Calculated properties

rev-vdW-DF2 gives the elementary step HCOOH* → COOH* + H* on (CH3)3CN-covered Mo(321) with 3.0 preadsorbed (CH3)3CN per nm² (lateral cell area: 1.67 nm²) (remark: this method missed its lab check on clean surfaces' barriers; the layer has a lower arrangement that the search missed; counts from the reactant's rearranged layer; the search may have missed a lower arrangement of the layer; any barrier to entering the layer is left out) a transition-state energy referenced to the vapour-phase reactant of -1.26 eV.

RPBE//rev-vdW-DF2 predicts that the reaction RhCp(CO)2* → Rh(CO)2* + (Cp)* on Rh(211) precovered with 11.2 H per nm² (1.78 nm² cell) (remark: only an estimate, as no saddle converged) has a transition-state energy referenced to the vapour-phase reactant of -0.75 eV.

r2SCAN+rVV10//rev-vdW-DF2 predicts that the reaction (CH3)2NNH2* → N(CH3)2* + NH2* on Ir(111) precovered with 2.9 CH2CHCH2 per nm² (1.03 nm² cell) (remark: the same calculation in rev-vdW-DF2 missed its lab check on clean surfaces' barriers; the layer rearranges into a higher form than its reference, and a lower one may exist; any barrier to entering the layer is left out) has a transition-state energy referenced to the vapour-phase reactant of -1.10 eV.

optB88-vdW//rev-vdW-DF2 gives the reaction CH3CH2OH* → CH3CHOH* + H* on Ru(0001) precovered with 1.3 hfac per nm² (1.59 nm² cell, hfac: hexafluoroacetylacetonate) (remark: the same calculation in rev-vdW-DF2 missed its lab check on clean surfaces' barriers; any barrier to entering the layer is left out) a transition-state energy referenced to the vapour-phase reactant of -0.45 eV.